Computed values

amorphous InGaZnO4, H that isn't a hydroxyl's at an O vacancy holding one H (charge 0; with one electron trapped on metals) by LAK on r2SCAN geometries (remark: not checked against measurements; a learned potential made the glass; such forms are almost never the stable ones; most sites may ionize in a larger cell; some sites aren't minima in HSE06; some sites ionize in HSE06; some sites have a separate and much higher structure than the next lower charge's) → ¹H A_iso, averaged over the 3 sites where it is bonded to 2 In 72 MHz, a_iso(¹H), mean of 3 sites with 1 In and 1 Ga bonded 70 MHz, a_iso(¹H), mean of 6 sites with 1 In and 1 Zn bonded 56 MHz, ¹H A_iso, averaged over the 6 sites where it is bonded to 2 Zn 63 MHz